Calculated properties

formula	case	theory	remark	O K-edge onset energy (σ = 0.25 Mb) [eV]	spectral centroid E_c of the oxygen K-edge absorption in the range 528 to 548 eV [eV]	position of the 1st of 3 absorption peaks at the O K edge [eV]	energy of the 2nd of 3 peaks in the O K-edge XANES [eV]	photon energy at the 3rd of 3 O K-edge absorption maxima [eV]
amorphous InGaZnO4	O atom (neighbours Ga at 1.83 Å (which has 4 O), Zn at 2.07 Å (5 O), In at 2.25 Å (6 O)), defect-free, quenched sample 5, 1 eV broadening, energy scale calibrated to ZnO's measured peak	r²SCAN with half a core hole	such values missed their lab check; a learned potential made the glass	531.57	538.26	534.0	540.3	545.9